First-principles data

Task: estimate the r2SCAN result for tetragonal Be3CoFe8O16 (space group #115).
Answer: largest local spin magnetic moment μ_spin 4.100 Bohr magnetons

Task: estimate the r²SCAN0 result for rhombohedral ordered Mg0.5Cd0.25Zn0.25O (space group #166).
Answer: theoretical bandgap energy 4.55 eV

Task: estimate the PBE result for monoclinic Mg2O6VY (space group #9) (remark: doubtful).
Answer: electron effective mass m* 5.81 m₀

Q: What does PBEsol give for AgI (space group Pm-3m)?
A: The theoretical bandgap energy is 0.00 eV.
Experiment gives AgI (phase not stated) a band gap of 2.9 eV (298 K, direct).

Task: estimate the PBEsol result for SiO2 (space group P6222) (+1.5% biaxial strain in the (10-10) plane).
Answer: unit-cell edge length c 5.650 Å, theoretical density 2.367 g cm⁻³, avg. NN distance r_NN 1.622 Å, shortest O–X distance (X in the first shell) 1.621 Å, maximum first-shell bond length around oxygen 1.627 Å and ε_⊥ (normal to the (10-10) plane) -1.566 %
As measured, unstrained SiO2 (β-quartz, P6222) has a = 5, c = 5.5 Å and a density of 2.53 g/cm³ (high-temperature form).

Q: What does PBEsol give for beta-Ge3N4 (space group #176) (-1.2% biaxial strain in the (0001) plane)?
A: The electron effective mass m* is 0.25 m₀.

Task: estimate the PBEsol result for rhombohedral CoNiRu2 (space group #166).
Answer: E_f 0.17 eV atom⁻¹

Task: estimate the PBE result for monoclinic CoNi2PtSi4 (space group #6).
Answer: E_f -0.56 eV atom⁻¹